Calculated properties

DD-PBE0 on HSE06 geometries predicts that Mg on the Ga site complexed with Cl on the O site in β-Ga2O3 (#12) (spin-1/2 center with net charge +1 and roughly C1 symmetry, on the oxygen site surrounded by 3 Ga at 1.91 Å on average and the gallium site surrounded by 6 O at 2.00 Å on average) has a combined contribution of all chlorine atoms to the net spin magnetisation of 0.00 electrons, a combined contribution of all gallium atoms to the net spin magnetisation of -0.01 electrons, a combined contribution of all magnesium atoms to the net spin magnetisation of 0.00 electrons and a combined contribution of all oxygen atoms to the net spin magnetisation of 1.02 electrons.